BLYP gives monoclinic Sc₂Pd₃Au₄ in C2/m, No. 12 a density of states within about 0.2 eV of the Fermi level of 0.495 states/eV per atom. HSE predicts that the (100) surface of HfPd2Cu in I4/mmm (9.8 Å film) has a density of states within about 0.2 eV of the Fermi level of 0.548 states/eV per atom. r²SCAN gives tetragonal Co₂PtSi₂(1 0 0) surface in P4/mbm, No. 127 (9.9 Å thick film) a density of states within about 0.2 eV of the Fermi level of 0.491 states/eV per atom, a spin polarisation near the Fermi level of -0.95 % and a largest spin moment on one atom of 1.565 μB. r²SCAN+D3(BJ)-ATM+SOC gives tetragonal BaZn₃Ga(1 0 0) surface in I4mm, No. 107 (4.5 Å thick film) a density of states within about 0.2 eV of the Fermi level of 0.614 states/eV per atom. GGA-PBEsol predicts that tetragonal Cs₃PtO₄ in I4/mmm, No. 139 has a density of states within about 0.2 eV of the Fermi level of 1.432 states/eV per atom, a shear modulus (Hill average) of 15.89 GPa, a Young's modulus (Hill average) of 41.22 GPa, an elastic constant C11 of 76.32 GPa, an elastic constant C12 of 37.42 GPa and an elastic constant C13 of 17.31 GPa. GGA-PBEsol predicts that tetragonal Mg₄MnPd₅(1 1 0) surface in P4/mmm, No. 123 (8.5 Å thick film) (remark: not the ground state; doubtful) has a density of states within about 0.2 eV of the Fermi level of 0.426 states/eV per atom. r²SCAN gives hexagonal Hf₄AuZnN₂(112̄0) surface in P6̄m2, No. 187 (4.8 Å thick film) a density of states within about 0.2 eV of the Fermi level of 0.615 states/eV per atom. r²SCAN gives the (100) surface of LaNiCuSi2 in P4/nmm (4.1 Å film) a density of states within about 0.2 eV of the Fermi level of 0.393 states/eV per atom. HISS+SOC gives tetragonal RuGeSi(0 0 1) surface in P4/nmm, No. 129 (10.7 Å thick film) (remark: doubtful) a density of states within about 0.2 eV of the Fermi level of 0.241 states/eV per atom. HSE gives orthorhombic NbAu₂ in Cmcm, No. 63 a density of states within about 0.2 eV of the Fermi level of 0.350 states/eV per atom. r²SCAN predicts that orthorhombic Cu₅Ge(1 0 0) surface in Cmmm, No. 65 (3.6 Å thick film) (remark: doubtful) has a density of states within about 0.2 eV of the Fermi level of 0.379 states/eV per atom. HSE gives rhombohedral IrCo in R3̄m, No. 166 (remark: doubtful: the cells may be in different spin or electronic states, so their differences needn't come from the stated change) a density of states within about 0.2 eV of the Fermi level of 0.675 states/eV per atom, a spin polarisation near the Fermi level of -21.70 % and a largest spin moment on one atom of 2.159 μB.